* amorphous Al2O3 on amorphous InGaZn4O7, O vacancy with added N (charge 0; spin moment 1 μB; 2.2 Å into the amorphous InGaZn4O7 from the interface; nearest its centre are N at 0.0 Å, Zn at 1.9 Å and Zn at 1.9 Å) in a stack: PBEsol on HSE06 geometries (remark: atoms' shifts narrowly missed their lab check; one small model of the interface) defect-induced initial-state Zn 2p binding-energy shift for one atom 1.9 Å from the defect center (lower-valued of 2 site types at that distance) 0.10 eV, defect-induced ΔEB(Zn 2p) (initial state, one atom 1.9 Å from the defect center, higher of 2 distinct values there) 0.33 eV, defect-induced initial-state Zn 2p core-level shift for one atom 2.0 Å from the defect center 0.08 eV, defect-induced initial-state Zn 2p core-level shift for one atom 2.2 Å from the defect center 0.64 eV, defect-induced initial-state O 1s core-level shift for one atom 2.7 Å from the defect center 0.16 eV, defect-induced initial-state O 1s core-level shift for one atom 2.9 Å from the defect center 0.19 eV